DFT results

Q: What does PBEsol give for PbZnSnS3 [P3m1]?
A: The density of states within about 0.2 eV of the Fermi level is 0.060 states/eV per atom.

Q: What does LDA give for In4AsSb3 [P3m1] (remark: without LO-TO splitting)?
A: The highest zone-center phonon is 211 cm⁻¹.

Q: What does PBEsol give for KTlLi₄Nb₂S₈ [Pm]?
A: The formation energy is -1.05 eV per atom.

Q: What does MS0 give for WV₂S₂Se₄ [Cm] (cell parameters taken from WMo₂S₂Se₄)?
A: The magnetic moment is 0.21 μB per atom.